| Compound | System | Functional | Remark | O 1s XPS binding energy shift (initial-state approximation) referenced to the mean of all O sites in the defect-free film [eV] | Initial-state O 1s core-level binding energy shift relative to the same atom in the defect-free structure [eV] |
|---|---|---|---|---|---|
| amorphous InGaZnO$_4$ (a-InGaZnO$_4$) | O atom (bonded to 4 Zn; 3.91 Å from the defect) at interstitial H (charge -1; as a hydroxyl; nearest metals Ga at 2.4 Å, Zn at 2.6 Å, In at 2.8 Å, Ga at 3.1 Å and Zn at 3.3 Å) | r2SCAN | not checked against measurements; a learned potential made the glass; metals trap two of the electrons, and in HSE06 such forms are almost never as stable as charge +1; includes a lasting rearrangement of the glass; without the cell's charged background, about 0.2 eV higher per unit of positive charge; with the core hole its sign may differ | 0.01 | -0.02 |